Crystal  Space group  Theory  Result
Zr2Rh4Zn3  C2/m  r²SCAN  mean Bader basin volume (Zr) 12.5 Å³; mean Bader basin volume (Rh) 18.5 Å³; mean Bader basin volume (Zn) 13.0 Å³
tetragonal magnesium silicide Mg$_{5}$Si$_{3}$  I4/mcm  r²SCAN  mean Bader basin volume (Mg) 7.3 Å³; mean Bader basin volume (Si) 39.3 Å³
triclinic W$_{2}$Ni$_{5}$Ir$_{2}$ intermetallic  P-1  r²SCAN  mean Bader basin volume (W) 13.3 Å³; mean Bader basin volume (Ni) 10.7 Å³; mean Bader basin volume (Ir) 16.2 Å³
orthorhombic calcium bismuth gallium oxide CaBiGaO$_{4}$  Cmcm  r²SCAN  mean Bader basin volume (Ca) 12.0 Å³; mean Bader basin volume (Bi) 20.1 Å³; mean Bader basin volume (Ga) 8.9 Å³; mean Bader basin volume (O) 15.5 Å³
tetragonal scandium platinum antimonide ScPt$_{9}$Sb$_{2}$  P4/mmm  r²SCAN  mean Bader basin volume (Sc) 9.2 Å³; mean Bader basin volume (Pt) 17.4 Å³; mean Bader basin volume (Sb) 15.1 Å³
MgThUO6  P-31c  r²SCAN  mean Bader basin volume (Mg) 4.7 Å³; mean Bader basin volume (Th) 18.6 Å³; mean Bader basin volume (U) 14.1 Å³; mean Bader basin volume (O) 15.1 Å³
Co2GaGe2  C2/c  r²SCAN  mean Bader basin volume (Co) 12.4 Å³; mean Bader basin volume (Ga) 14.1 Å³; mean Bader basin volume (Ge) 16.2 Å³
KTi3Si2O(PO4)6  P-31c  r²SCAN+U  mean Bader basin volume (K) 23.3 Å³; mean Bader basin volume (Ti) 7.1 Å³; mean Bader basin volume (Si) 2.7 Å³; mean Bader basin volume (P) 2.7 Å³; mean Bader basin volume (O) 16.5 Å³
monoclinic sodium cerium silver selenide NaCeAgSe$_{3}$  P2$_{1}$/m  r²SCAN+rVV10  mean Bader basin volume (Na) 10.4 Å³; mean Bader basin volume (Ag) 19.8 Å³; mean Bader basin volume (Ce) 19.3 Å³; mean Bader basin volume (Se) 34.5 Å³
monoclinic magnesium rhodium oxide MgRh$_{3}$O$_{6}$  P2/m  r²SCAN  mean Bader basin volume (Mg) 5.3 Å³; mean Bader basin volume (Rh) 12.4 Å³; mean Bader basin volume (O) 11.1 Å³
tetragonal AgIn$_{2}$SbTe$_{2}$  I-4m2  r²SCAN+rVV10  mean Bader basin volume (Ag) 25.5 Å³; mean Bader basin volume (In) 26.2 Å³; mean Bader basin volume (Sb) 41.2 Å³; mean Bader basin volume (Te) 42.1 Å³
tetragonal samarium nickel antimonide SmNiSb$_{2}$  P4/nmm  r²SCAN  mean Bader basin volume (Sm) 19.2 Å³; mean Bader basin volume (Ni) 14.4 Å³; mean Bader basin volume (Sb) 29.1 Å³